{"formula": "diamond cubic silicon", "case": "Be at a substitutional site, charge -1, spin 1/2, about C3v symmetry, nucleus: Si with 4 Si at 2.36 to 2.38 Å, 5.77 Å from the atom with the most spin, mean of 3 alike", "xc": "HSE", "remark": "probably depends on the cell's size", "net spin within the atom's Voronoi cell [electrons]": 0.033, "s-projected spin magnetization within the atom's PAW sphere [electrons]": 0.002, "l = 1 component of the spin population in the atom's PAW sphere [electrons]": 0.015, "atomic d spin population ρ_d (PAW sphere) [electrons]": 0.001}
{"formula": "4H-SiC", "sg": "P63mc", "case": "interstitial H next to interstitial H, 4H polytype, charge -1, spin 1/2, about C1 symmetry, nucleus: Si with 4 C at 1.89 to 1.90 Å and 1 H at 1.95 Å, 1.95 Å from the atom with the most spin", "xc": "r2SCAN on HSE06 geometries", "remark": "this charge is never the stable one", "net spin within the atom's Voronoi cell [electrons]": 0.014}
{"formula": "m-hafnium oxide", "case": "substitutional Cu impurity at the Hf site, charge +1, spin 1, about C1 symmetry, nucleus: Hf with 7 O at 2.03 to 2.32 Å, 2.32 Å from the atom with the most spin", "xc": "r2SCAN on HSE06 geometries", "remark": "a lower, rearranged state exists; the ground state is unsure", "net spin within the atom's Voronoi cell [electrons]": -0.017}
{"formula": "α-quartz silica", "case": "substitutional As impurity at the Si site, charge 0, spin 1/2, about C2 symmetry, nucleus: Si with 4 O at 1.61 to 1.62 Å, 3.09 Å from the atom with the most spin, mean of 2 alike", "xc": "PBEsol on HSE06 geometries", "remark": "this charge is never the stable one", "net spin within the atom's Voronoi cell [electrons]": 0.005}